First-principles data

r2SCAN+rVV10 run on (0001) surface of β-Si3N4 bearing 6.0 NH2 and 6.0 NH per square nanometer, band of the bend of CH bonded to two C (the 7th highest in wavenumber of 9 such; one mode per cell) at the reacting site after the step N-H* + SiPh(OMe)3 → N-SiPh(OMe)2* + MeOH, 1.5 nm² cell (remark: such values missed their lab check in r2SCAN+rVV10; the product may have lower forms) finished: band position (harmonic approximation) = 867 cm^-1, harmonic frequency with H replaced by D = 676 cm^-1
r2SCAN+rVV10 run on amorphous SiO2 with 4.1 OH per nm², C atom (in C2H6NZr; bonded to 3 H and N; one of 2 alike) of the adsorbed product of the step O-H* + (O)2Zr(NMe2)2* → (O)3Zr(NMe2)* + HNMe2 (earlier: Zr(NMe2)4 binds at O-H and loses NMe2 as HNMe2, then the grafted group loses NMe2 as HNMe2 to another O-H), coverage 0.69 per nm² (remark: one small patch, and a learned potential made the glass; the surface is metastable, as it has a lower form; the product may have lower forms) finished: min. C-H bond distance = 1.09 Å, length of the longest carbon–hydrogen bond = 1.10 Å, internuclear distance of the carbon-nitrogen bond = 1.45 Å, vertical distance above the highest heavy atom of the adsorbate-free surface = 2.8 Å